[PBEsol on HSE06 geometries] HfSiO4 in I41/amd, Mn on Hf's site, charge -1, spin 2, about C2v symmetry, nucleus: Si with 4 O at 1.63 to 1.64 Å, 3.62 Å from the atom with the most spin, mean of 2 alike (remark: the isotropic part lacks core polarization): ²⁹Si isotropic hf coupling (A_xx + A_yy + A_zz)/3 = -3.12 MHz, axial component b of the ²⁹Si hyperfine tensor (A∥ = a + 2b) = -0.46 MHz
[r²SCAN on HSE06 geometries] beta-SiC, beryllium-for-silicon substitution (BeSi), 3C polytype, charge -1, spin 1/2, about C3v symmetry, nucleus: Si with 4 C at 1.88 to 1.89 Å, 3.47 Å from the atom with the most spin, mean of 3 alike (remark: the isotropic part lacks core polarization): ²⁹Si isotropic hf coupling (A_xx + A_yy + A_zz)/3 = 3.61 MHz, axial component b of the ²⁹Si hyperfine tensor (A∥ = a + 2b) = -0.35 MHz
[HSE06] β-Si3N4 in P6_3/m, #176, carbon-for-silicon substitution neighboring a titanium-for-silicon substitution (CSi–TiSi), charge -3, spin 1/2, about C1 symmetry, nucleus: Si with 4 N at 1.67 to 1.76 Å, 3.32 Å from the atom with the most spin (remark: the isotropic part lacks core polarization): ²⁹Si isotropic hf coupling (A_xx + A_yy + A_zz)/3 = -22.5 MHz, axial component b of the ²⁹Si hyperfine tensor (A∥ = a + 2b) = -1.41 MHz
[DD-PBE0 on HSE06 geometries] diamond cubic Si in Fd-3m, #227, substitutional germanium neighboring substitutional sulfur (GeSi–SSi), charge +1, spin 1/2, about C3v symmetry, nucleus: Si with 1 S at 2.34 Å and 3 Si at 2.34 to 2.37 Å, 4.19 Å from the atom with the most spin, mean of 3 alike (remark: the isotropic part lacks core polarization): ²⁹Si isotropic hf coupling (A_xx + A_yy + A_zz)/3 = -3.43 MHz, axial component b of the ²⁹Si hyperfine tensor (A∥ = a + 2b) = -4.74 MHz